Computed values

silicon carbide (SiC) (space group R3m)
functional: HSE06
calculated band gap: 2.83 eV
lab value: SiC (2H, P63mc): band gap 3.3 eV (indirect)

Bi₂Ge₁₁Hf₂₄O₉₆Zr₁₁ (space group Imm2)
functional: r2SCAN
cell volume per atom: 11.0 Å^3/atom

CdIr₂S₄ (space group Fd3̄m)
functional: r2SCAN
cell volume per atom: 19.1 Å^3/atom

NaLi2Hg2Zn7In3S15 (space group Cm)
functional: r2SCAN
cell volume per atom: 20.4 Å^3/atom

KTi2O3 (space group P-3m1)
functional: PBEsol
cell volume per atom: 11.2 Å^3/atom

P₃Pd₄Zr₃ (space group Pnma), (001) surface
functional: r2SCAN
surface energy per unit area: 1.76 J/m^2

Bi₆Mg₄NiRh₆ (space group Im3̄m), (111) surface, slab: large
functional: RPBE
E_ads(S) from RPBE: -1.75 eV

CeZr6Sn16TcO48 (space group P3)
functional: r2SCAN
cell volume per atom: 12.3 Å^3/atom